Calculated properties

When a nanosheet of Zr2SnPtS8 is calculated with PBE, the calculated band gap is 0.93 eV. We ran r²SCAN on Ni6MnS8 (Fm-3m, #225) and found that its calculated band gap is 0.00 eV.